According to r²SCAN, RuNiS$_4$ (P2$_1$/c, monoclinic) has a mean spins with what they induce (Ni) of 1.74 μB. At the r²SCAN level, Al$_4$Ag$_5$ (I4/mmm, tetragonal) shows a colour CIELAB (L*) of 86, a colour CIELAB (a*) of 4, a colour CIELAB (b*) of 1 and a colour CIELAB (C*) of 4. At the r²SCAN+rVV10 level, C$_{10}$H$_8$N$_2$O$_6$V$_2$Zn (P$\bar{1}$, triclinic) shows a hole density of states mass of 7.1 m_e, an effective density of valence states at 300 K of 4.7e+20 per cm³ and a distance to the next valence band of 0.10 eV. According to r²SCAN+rVV10, HgTlKSe$_2$ (Pccm, orthorhombic) has a volume of 41.5 Å³/atom. At the r²SCAN level, In$_6$Sc$_5$La (Immm, orthorhombic) shows a permittivity at 633 nm (ε1) of -2.3 and a permittivity at 633 nm (ε2) of 22. According to r²SCAN+U, PaMn$_2$AcO$_8$ (I$\bar{4}$, tetragonal) has an energy of formation of -2.73 eV/atom. According to r²SCAN, Ba5Rh2Au2 (Cmce) has an energy of formation of -0.44 eV/atom. At the r²SCAN+U level, MgCr$_2$O$_{10}$P$_2$ (Fddd, orthorhombic) shows an electrons per atom (filled shells, Cr 3d) of 4.0, a band centre from the Fermi level (filled shells, Cr 3d) of -3.78 eV, an electrons per atom (filled shells, P 3p) of 1.0, a band centre from the Fermi level (filled shells, P 3p) of -6.72 eV, an electrons per atom (filled shells, O 2p) of 5.0 and a band centre from the Fermi level (filled shells, O 2p) of -4.31 eV. According to r²SCAN, Au$_2$AgCa$_2$ (Immm, orthorhombic) has an elastic constant (C11) of 89.3 GPa, an elastic constant (C12) of 65.1 GPa, an elastic constant (C13) of 43.0 GPa, an elastic constant (C22) of 93.0 GPa, an elastic constant (C23) of 41.5 GPa and an elastic constant (C33) of 81.6 GPa. According to r²SCAN, HgZnSe$_4$C$_4$N$_4$ (I$\bar{4}$, tetragonal) has a mean Bader basin volume (Hg) of 25.8 Å³, a mean Bader basin volume (Zn) of 11.4 Å³, a mean Bader basin volume (C) of 11.9 Å³, a mean Bader basin volume (N) of 21.1 Å³ and a mean Bader basin volume (Se) of 34.9 Å³. According to r²SCAN, V$_3$Ti$_2$Si$_4$ (P2$_1$/c, monoclinic) has a mean Bader basin volume (Ti) of 10.4 Å³, a mean Bader basin volume (V) of 10.5 Å³ and a mean Bader basin volume (Si) of 17.7 Å³. At the r²SCAN level, RhZr$_6$N (P$\bar{1}$, triclinic) shows a mean Bader basin volume (Zr) of 19.0 Å³, a mean Bader basin volume (Rh) of 29.6 Å³ and a mean Bader basin volume (N) of 11.9 Å³.